First-principles data

r²SCAN+rVV10+SOC run on Ti2NbCo6Al3 (Pmm2, orthorhombic), substitutional Ta impurity at the Ti site (next to 4 Al and 8 Co), site fraction 1/8 (remark: doubtful: it includes the strain energy of another functional's geometry) finished: ΔE_sub = 0.94 eV